Computed values

Crystal & Space group & Functional & Result \\
\hline
BaLaMgRuO$_6$ & R3 & r2SCAN meta-GGA & magnetic moment 0.00 μB/atom \\
Sc3IrSi3 & Pnma & r2SCAN meta-GGA & shear modulus 87 GPa; Young's modulus 215 GPa \\
RuRh$_4$(01-18) & R-3m & r2SCAN meta-GGA & surface energy 2.51 J/m2 \\
CuCd2GaS4 & I-42m & r2SCAN meta-GGA & volume 21.8 Å³/atom \\
ZnGa$_2$GeN$_4$ & I-42m & r2SCAN meta-GGA & formation energy -0.47 eV/atom \\
N2O & Pnma & rev-vdW-DF2 & highest vibration at Γ, without the longitudinal shift 2312 cm⁻¹ \\
TiNb$_3$O$_6$ & R-3 & Boltzmann equation in r2SCAN+U & share of the lattice thermal conductivity that is tunnelling between modes at 300 K by the Boltzmann equation in r2SCAN+U 2.53 %; ratio of the best direction's lattice thermal conductivity to the worst's at 300 K by the Boltzmann equation in r2SCAN+U 1.18; lattice thermal conductivity in its worst direction at 300 K by the Boltzmann equation in r2SCAN+U 11.60 W/(m K); mean width of the phonons, as a share of their frequency, at 300 K by the Boltzmann equation in r2SCAN+U 1.11 %; mean lattice thermal conductivity in r2SCAN+U at 300 K 12.3 W/(m K) \\
KVO$_2$(SeO$_4$)·H$_2$O & P2$_1$/c & HSE06 hybrid DFT & calculated least direct gap 4.70 eV; density 3.07 g/cm³; energy above competing phases 21 meV/atom \\